DFT results

formula & space group & functional & result & experiment \\
\hline
Au & R-3m & r²SCAN+rVV10 & mean surface energy of the equilibrium shape 1.05 J/m²; share of the equilibrium shape on its main form of face 24 %; flatness of the equilibrium shape 1.31; elongation of the equilibrium shape 1; sphericity of the equilibrium shape 0.92; formation energy of a 5 nm particle 0.231 eV per atom & Au (Fm-3m): mean surface energy 1.4 J/m² (solid-vapor) \\
BaNiC2 & P4/nmm & DFT (PBEsol) & mean surface energy of the equilibrium shape 0.54 J/m²; share of the equilibrium shape on its main form of face 74 %; flatness of the equilibrium shape 1; elongation of the equilibrium shape 1.95; sphericity of the equilibrium shape 0.82; formation energy of a 5 nm particle 0.103 eV per atom & - \\
La2NiSi & Amm2 & r2SCAN meta-GGA & mean surface energy of the equilibrium shape 0.92 J/m²; share of the equilibrium shape on its main form of face 27 %; flatness of the equilibrium shape 1.24; elongation of the equilibrium shape 1.02; sphericity of the equilibrium shape 0.92; formation energy of a 5 nm particle -0.389 eV per atom & - \\
Na3Si2B6 & P-3m1 & r²SCAN+rVV10 & mean surface energy of the equilibrium shape 0.77 J/m²; share of the equilibrium shape on its main form of face 67 %; flatness of the equilibrium shape 3.65; elongation of the equilibrium shape 1; sphericity of the equilibrium shape 0.67; formation energy of a 5 nm particle 0.000 eV per atom & - \\
Ti4Al2Bi & P4/nmm & DFT (PBEsol) & mean surface energy of the equilibrium shape 1.18 J/m²; share of the equilibrium shape on its main form of face 46 %; flatness of the equilibrium shape 2.11; elongation of the equilibrium shape 1; sphericity of the equilibrium shape 0.84; formation energy of a 5 nm particle -0.130 eV per atom & - \\
CsPd4Ge2Si & P4/mmm & r2SCAN meta-GGA & mean surface energy of the equilibrium shape 0.53 J/m²; share of the equilibrium shape on its main form of face 49 %; flatness of the equilibrium shape 2.2; elongation of the equilibrium shape 1; sphericity of the equilibrium shape 0.83; formation energy of a 5 nm particle -0.318 eV per atom & - \\
Sc2BO2 & R-3m & r2SCAN meta-GGA & mean surface energy of the equilibrium shape 0.49 J/m²; share of the equilibrium shape on its main form of face 78 %; flatness of the equilibrium shape 6.76; elongation of the equilibrium shape 1; sphericity of the equilibrium shape 0.53; formation energy of a 5 nm particle -2.680 eV per atom & - \\
YBO3 & R-3c & r2SCAN meta-GGA & mean surface energy of the equilibrium shape 1.00 J/m²; flatness of the equilibrium shape 1.24; elongation of the equilibrium shape 1; formation energy of a 5 nm particle -3.245 eV per atom & - \\